First-principles data

the reaction AlHF2* → AlHF* + F* on Mo(110); rev-vdW-DF2 (remark: this method missed its lab check; a bond is so stretched that an adsorbate may be little more than its pieces); activation energy from the adsorbed reactant 0.58 eV
*SiI4 → *SiI3 + *I on the Ni/Si-terminated NiSi(111) facet; optB88-vdW//rev-vdW-DF2 (remark: the same calculation in rev-vdW-DF2 missed its lab check; the saddle is mainly another motion than the bond's breaking); activation energy from the adsorbed reactant 0.03 eV; apparent activation energy relative to the gas-phase reactant -0.88 eV
the reaction CCHCHCC(CHC)CHO* → CCHCCHO* + CCHCHC* on Ru(10-15); r²SCAN+rVV10//rev-vdW-DF2 (remark: the same calculation in rev-vdW-DF2 missed its lab check); activation energy from the adsorbed reactant 0.55 eV
the reaction Al(CH3)3I* → Al(CH3)3* + I* on Al-terminated Al3Ti(110); rev-vdW-DF2 (remark: this method missed its lab check; only an estimate, as no saddle converged); activation energy from the adsorbed reactant 0.16 eV
elementary step Al(Me-AMD)Cl* → AlCl* + Me-AMD* over the Al–Sc-terminated (111) surface of Al3Sc, Me-amd: N,N'-dimethylacetamidinate; rev-vdW-DF2 (remark: this method missed its lab check); activation energy from the adsorbed reactant 0.37 eV
the reaction CH2C* → CHC* + H* on Si-terminated HfSi(210) (axes b < c < a); rev-vdW-DF2 (remark: this method missed its lab check); activation energy from the adsorbed reactant 1.04 eV
the reaction CCHCHC(C)O* → CCHCHCO* + C* on Ir(211); optB88-vdW//rev-vdW-DF2 (remark: the same calculation in rev-vdW-DF2 missed its lab check; the barrier may be far too high, as the path may not begin at the reactant's lowest pose); activation energy from the adsorbed reactant 1.38 eV
reaction N2* → 2 N* on Si-terminated tetragonal MoSi2(112) precovered with 16.9 Si per nm², 1.24 nm² of surface per periodic cell; r²SCAN+rVV10//rev-vdW-DF2 (remark: the same calculation in rev-vdW-DF2 missed its lab check on clean surfaces' barriers; the surface itself rearranges; the layer rearranges into a lower form than its reference; the layer has a lower arrangement that the search missed; counts from the reactant's rearranged layer); activation energy from the adsorbed reactant 0.56 eV; activation energy of the reverse reaction from the separately adsorbed products 2.13 eV
the reaction SiF2I2* → SiFI2* + F* on Si-terminated Mo3Si(110); RPBE//rev-vdW-DF2; activation energy from the adsorbed reactant 1.40 eV; apparent activation energy relative to the gas-phase reactant 0.89 eV
C2H4(a) → 2 CH2(a) over the Al/Ni-terminated NiAl(110) facet; r²SCAN+rVV10//rev-vdW-DF2 (remark: the same calculation in rev-vdW-DF2 missed its lab check); activation energy from the adsorbed reactant 1.28 eV; apparent activation energy relative to the gas-phase reactant 0.63 eV
elementary step CH3CH* → CH3C* + H* on the Si-terminated (011) surface of PtSi (axes b < a < c); rev-vdW-DF2 (remark: this method missed its lab check); activation energy from the adsorbed reactant 1.57 eV
decomposition of adsorbed Al(CH3)3 to adsorbed Al(CH3)2 and adsorbed CH3 on Rh(111) with 6.0 preadsorbed Cl atoms per nm², 1.01 nm² of surface per periodic cell; RPBE//rev-vdW-DF2 (remark: the layer rearranges into a higher form than its reference, and a lower one may exist; the reactant is unbound in this method, so this means little); activation energy from the adsorbed reactant 0.01 eV
reaction Mo(N(CH3)2)2(NH)* → Mo(N(CH3)2)2N* + H* on Mo/N-terminated β-Mo2N(001); RPBE//rev-vdW-DF2; activation energy from the adsorbed reactant 0.56 eV
the reaction SiClF2* → SiF2* + Cl* on Si-terminated tetragonal WSi2(112); RPBE//rev-vdW-DF2 (remark: the saddle has no imaginary mode on a rigid slab; the surface itself rearranges); activation energy from the adsorbed reactant 0.51 eV
*CH3NCH → *CH3NC + *H on the Al/Rh-terminated RhAl(110) facet; optB88-vdW//rev-vdW-DF2 (remark: the same calculation in rev-vdW-DF2 missed its lab check; a much lower path may exist); activation energy from the adsorbed reactant 1.13 eV
fragmentation of adsorbed Nb(CO)2 into Nb(CO) and CO adspecies on Si-terminated NbSi2(10-12); RPBE//rev-vdW-DF2 (remark: the barrier may be too low, as DFT didn't follow the whole path); activation energy from the adsorbed reactant 0.70 eV